Calculated properties

Compound & Space group & System & experiment & Method & Calculated bandgap [eV] \\
\hline
CuLiAu$_{6}$La$_{8}$ & Fmm2, No. 42 & - & - & WC & 0.0 \\
Pd$_{2}$YbSi(010) & Pnma, No. 62 & 3.4 Å film & - & r²SCAN & 0.0 \\
Hg$_{4}$CdSSe$_{4}$(010) & Imm2, No. 44 & 6.5 Å film & - & HSE12s & 1.4 \\
FeCoSi & Pnma & (010) surface, 7.4 Å film & - & HSE & 0.0 \\
magnesium telluride & P4$_{2}$/mnm, No. 136 & - & MgTe (zincblende, F-43m): band gap = 3.4 eV (direct, low temperature) & HSEsol & 3.2 \\
Au$_{3}$Hf$_{2}$ & - & (110)-oriented film, about 7 Å thick, with Cu for the outermost Au & - & HSE & 0.0 \\
LuCuCoP2 & I-4m2 & - & - & r²SCAN & 0.0 \\
AlFe$_{3}$V$_{2}$(101) & P4/mmm, No. 123 & 10.8 Å film & - & PBEsol+DMFT & 0.0 \\
Sn$_{3}$AsTe$_{2}$(001) & C2/m, No. 12 & 6.6 Å film & - & HSE & 0.0 \\
Ca2LaCu & P4mm & - & - & LDA & 0.0 \\
TiVSi4 & C2/m & - & - & r2SCAN+rVV10 & 0.0 \\
LaAgW2O8 & I-4 & - & - & HSE & 4.8 \\
PbCdRbCs & Ama2, No. 40 & - & - & HSE12s & 0.4 \\
LaNiCu2 & R3m & - & - & HSE & 0.0 \\
Ga$_{3}$Cu$_{3}$S$_{4}$O$_{2}$ & P$\bar{1}$, No. 2 & - & - & HSE & 2.1 \\
Ru$_{5}$Nb$_{2}$Ta(100) & Pbam, No. 55 & 10.8 Å film & - & LDA & 0.0 \\